Computed values

HSE06 hybrid DFT gives FrNb3O8 (P21/m) a V/N of 17.9 Å³/atom. DFT (PBEsol) gives MgAl2Zr7N11 (Cm, No. 8) a V/N of 12.1 Å³/atom.